DFT results

[r2SCAN] zinc-blende InP [F-43m], Be on In's site next to Mg on In's site, charge 0, Cs symmetry, local vibrational mode: the 11th highest of 11 found about its light atoms, in a phonon gap (remark: its lab check passed, but had no case like this; the defect has a further local mode, which wasn't calculated; further local modes may be missing): ω_harm = 198 cm-1, harmonic wavenumber ν̃ of the ²⁶Mg-labelled defect (²⁶Mg replacing ²⁴Mg) = 197 cm-1